Computed values

- AlN (space group P63mc), ordered alloy with Ga on 1 of 8 Al sites, wurtzite structure, neutral Al7GaN8 cell of symmetry P3m1, in tension along [0001], other stresses relaxed: RPBE (remark: not checked against measurements; earlier instabilities weren't tested) ideal tensile strength σ_ideal at the first Cauchy stress maximum 33.9 GPa, critical engineering strain ε_c at peak tensile stress 15 %, Δσ_ideal/σ_ideal(pure host) -4.7 %
- Si (space group Fd3̄m), ordered alloy with selenium at a site fraction x = 1/16 on the silicon sublattice, F4̄3m Si₁₅Se cell, zero net charge, [111] tensile loading, transverse and shear stresses relaxed: HSE06 on r2SCAN geometries (remark: not checked against measurements; a rough estimate, from a coarse k-mesh; the structure may change to another form before the highest stress; earlier instabilities weren't tested) tensile σ_ideal (estimated at r2SCAN ε_peak) 17.7 GPa